First-principles data

[DFT (r2SCAN)] HgPtF6 (space group R-3), no spin: mass density = 7.49 g/cm3, E_coh = 3.02 eV/atom; vs experimental value: HgPtF6 (LiSbF6 type, R-3): density 7.55 g/cm³ (powder)
[DFT (r2SCAN)] Sc2Mn3Rh (space group P63/mmc): mass density = 5.99 g/cm3, E_coh = 4.25 eV/atom, total DOS at the Fermi energy = 0.743 per eV per atom
[r2SCAN+rVV10] cubic K3YF6 (space group Fm-3m): mass density = 2.72 g/cm3, energy above the convex hull of competing phases = 121 meV/atom, E_coh = 4.76 eV/atom
[DFT (r2SCAN)] rhombohedral Ca5Mg4In (space group R-3m): mass density = 2.25 g/cm3, energy above the convex hull of competing phases = 39 meV/atom, E_coh = 2.16 eV/atom, total DOS at the Fermi energy = 0.62 per eV per atom
[DFT (r2SCAN)] Mg3CdS4 (space group P-43m): mass density = 2.79 g/cm3, energy above the convex hull of competing phases = 24 meV/atom, E_coh = 3.69 eV/atom
[DFT-PBEsol] U3Ni3Bi4 (space group I-43d): mass density = 13.51 g/cm3, total DOS at the Fermi energy = 2.46 per eV per atom
[DFT (r2SCAN)] orthorhombic Pd3Bi (space group Cmcm): mass density = 12.70 g/cm3, energy above the convex hull of competing phases = 14 meV/atom, E_coh = 3.87 eV/atom, total DOS at the Fermi energy = 0.54 per eV per atom
[DFT (r2SCAN)] cubic Cs2AgPbF6 (space group Fm-3m): mass density = 5.90 g/cm3, E_coh = 3.63 eV/atom, total DOS at the Fermi energy = 0.157 per eV per atom
[r2SCAN+U] monoclinic V7O15 (space group Cm): mass density = 3.29 g/cm3, energy above the convex hull of competing phases = 55 meV/atom
[DFT-PBE] cubic Li3Si (space group Fm-3m): mass density = 1.40 g/cm3, energy above the convex hull of competing phases = 43 meV/atom, E_coh = 2.56 eV/atom, total DOS at the Fermi energy = 0.34 per eV per atom
[DFT (r2SCAN)] monoclinic Na2ZnO2 (space group P2_1/c): mass density = 3.55 g/cm3, energy above the convex hull of competing phases = 23 meV/atom, E_coh = 3.38 eV/atom
[r2SCAN+D4] monoclinic C4OS5 (space group P2_1): mass density = 1.99 g/cm3, energy above the convex hull of competing phases = 301 meV/atom
[DFT (r2SCAN)] hexagonal SrZnGe (space group P6_3/mmc): mass density = 5.11 g/cm3, energy above the convex hull of competing phases = -97 meV/atom, E_coh = 3.01 eV/atom, total DOS at the Fermi energy = 0.137 per eV per atom
[DFT-PBE] cubic V6GaP (space group Pm-3): mass density = 6.48 g/cm3, energy above the convex hull of competing phases = 24 meV/atom, E_coh = 5.20 eV/atom, total DOS at the Fermi energy = 1.59 per eV per atom
[DFT (r2SCAN)] Ra2MgUO6 (space group Fm-3m): mass density = 8.76 g/cm3, energy above the convex hull of competing phases = -25 meV/atom, E_coh = 5.96 eV/atom
[r2SCAN+U] monoclinic Mn2F7 (space group P2_1): mass density = 3.82 g/cm3, energy above the convex hull of competing phases = 17 meV/atom
[DFT (r2SCAN)] hexagonal GdNb2B6 (space group P6_3/mmc): mass density = 7.45 g/cm3, E_coh = 6.70 eV/atom, total DOS at the Fermi energy = 0.18 per eV per atom
[DFT (r2SCAN)] TaNiB2 (space group Pnma): mass density = 11.40 g/cm3, energy above the convex hull of competing phases = 19 meV/atom, E_coh = 6.90 eV/atom, total DOS at the Fermi energy = 0.37 per eV per atom; vs experimental value: TaNiB2 (phase not stated): density 10.1 g/cm³
[DFT (r2SCAN)] LaBiIrO6 (space group P-1): mass density = 8.16 g/cm3, E_coh = 5.13 eV/atom
[r2SCAN+rVV10] CsNaS3 (space group Cmc21): mass density = 2.81 g/cm3, E_coh = 3.12 eV/atom
[DFT (r2SCAN)] trigonal CrZnSbTe (space group P3m1): mass density = 6.07 g/cm3, energy above the convex hull of competing phases = 191 meV/atom, E_coh = 2.61 eV/atom, total DOS at the Fermi energy = 0.37 per eV per atom
[r2SCAN+rVV10] In2ZrBr6 (space group P21/c): mass density = 4.63 g/cm3, energy above the convex hull of competing phases = -36 meV/atom, E_coh = 3.48 eV/atom
[DFT-PBE] monoclinic NaMn3O6 (space group C2/m): mass density = 3.68 g/cm3, E_coh = 4.88 eV/atom
[rev-vdW-DF2] Li2ZrP2 (space group P-3m1): mass density = 3.30 g/cm3, energy above the convex hull of competing phases = 4 meV/atom, total DOS at the Fermi energy = 0.09 per eV per atom